DFT results

- Zr₂CaTeO₈ (Cmmm), +3% (001) biaxial strain, out-of-plane dimension fixed: HSEsol calculated E_gap 3.65 eV
- Ir₂CaBaGe₆ (Amm2), at 12 gigapascals: HSEsol+SOC calculated E_gap 0.00 eV
- MgVO3 (Cmcm), -1% uniaxial strain along [001]: DFT (PBEsol) calculated E_gap 0.86 eV
- AgBaP (P6̄m2): WC+SOC calculated E_gap 0.00 eV
- TaTi₅ (P6̄2m): HISS calculated E_gap 0.00 eV
- GaAuTi₄C₂ (P6̄m2): HISS calculated E_gap 0.00 eV
- SnAuPdSc (F4̄3m): r2SCAN+SOC calculated E_gap 0.00 eV
- SnAgSc (P6̄m2), with the lattice vectors of ScAgGa: HSE06 hybrid DFT calculated E_gap 0.00 eV